DFT results

Task: estimate the r²SCAN+rVV10 result for CdSnP2 (100) [I-42d] grown on CdS (100) [F-43m], fit 2 (remark: not checked against measurements).
Answer: barrier height for holes going from the film to the substrate 1.21 eV and barrier height for electrons going from the substrate to the film 0.53 eV

Q: What does r²SCAN+rVV10 give for Al (110) [Fm-3m]/MoO3 (100) [Pnma]?
A: The minimum interfacial distance is 1.72 Å and the potential step due to the interface dipole is -2.49 eV.

Task: estimate the r²SCAN with HSE06 band edges result for Zr2Cu/β-Ga2O3 (010) (remark: this method failed its lab check).
Answer: Schottky barrier to the conduction band 0.01 eV and Schottky barrier to the valence band 4.17 eV

Task: estimate the r²SCAN with HSE06 band edges result for CoGa3/4H-SiC (000-1) (remark: this method failed its lab check).
Answer: Schottky barrier to the conduction band 2.52 eV and Schottky barrier to the valence band 0.61 eV

Q: What does r²SCAN+rVV10 give for SiC (110) [F-43m]/BiI3 (01-12) [R-3]?
A: The work per unit area to separate the interface into two free surfaces is 0.73 J/m^2, the minimum interfacial distance is 2.21 Å and the potential step due to the interface dipole is -0.22 eV.

Task: estimate the r²SCAN+rVV10 result for ThSe (100) [Fm-3m]/Cu2CdSiTe4 (001) [I-42m] (remark: this method failed a lab check: work of separation).
Answer: work per unit area to separate the interface into two free surfaces 1.10 J/m^2

Q: What does r²SCAN+rVV10 give for R-3m CuRhO2(01-12) on I41/amd HfSiO4(110)?
A: The work per unit area to separate the interface into two free surfaces is 1.13 J/m^2, the minimum interfacial distance is 1.89 Å and the potential step due to the interface dipole is -0.68 eV.

Q: What does r²SCAN+rVV10 give for Li2S (110) [Fm-3m]/ZnSnAs2 (110) [I-42d]?
A: The work per unit area to separate the interface into two free surfaces is 1.04 J/m^2, the minimum interfacial distance is 2.49 Å and the potential step due to the interface dipole is -1.35 eV.

Q: What does r²SCAN+rVV10 with HSE06 band edges give for CdSnP2 (100) [I-42d] grown on BeTe (100) [F-43m], fit 2 (remark: not checked against measurements)?
A: The barrier height for holes going from the film to the substrate is -0.47 eV and the barrier height for electrons going from the substrate to the film is -1.66 eV.

Task: estimate the HSE06 + SOC result for the interface of Al0.9375In0.0625N with GaN, pseudomorphic on Al0.9375In0.0625N(0001) (remark: this method failed a lab check: barrier for holes).
Answer: barrier height for holes going from the first layer to the second layer -0.680 eV

Task: estimate the r²SCAN with HSE06 band edges result for Pd3Sn/AlGaN2 (0001) (remark: this method failed its lab check).
Answer: Schottky barrier to the conduction band 1.94 eV and Schottky barrier to the valence band 2.25 eV

Q: What does r2SCAN meta-GGA give for the amorphous ZrO2–crystalline Al3Tc interface (remark: a learned potential made the glass)?
A: The work function of the separated electrode is 4.284 eV and the work of adhesion Wad for rigid separation is 2.459 J/m^2.

Q: What does r²SCAN+rVV10 give for the Pt3Sn (111)/monolayer MoS2 junction?
A: The work of adhesion W_adh for rigid separation is 1.031 J/m^2, the interlayer distance is 2.535 Å, the contact work function is 5.264 eV and the vacuum level change (sheet-covered minus bare surface) is -0.385 eV.

Q: What does r²SCAN+rVV10 give for Pnma Ca2SiO4(010) on P4/ncc Sr3SiO5(110)?
A: The work per unit area to separate the interface into two free surfaces is 1.58 J/m^2, the minimum interfacial distance is 2.21 Å and the potential step due to the interface dipole is 0.38 eV.

Task: estimate the r²SCAN+rVV10 with HSE06 band edges result for RbLaO2 (0001) [R-3m] covered by DyH2 (111) [Fm-3m] (remark: this method failed a lab check: a barrier's change between two metals on one substrate; 4f levels left out).
Answer: Schottky barrier to the conduction band 4.01 eV and Schottky barrier to the valence band 0.73 eV

Q: What does r²SCAN+rVV10 with HSE06 band edges give for BaH2 (100) [Pnma] grown on PbZrO3 (100) [Pbam]?
A: The barrier height for holes going from the film to the substrate is 0.51 eV and the barrier height for electrons going from the substrate to the film is 0.86 eV.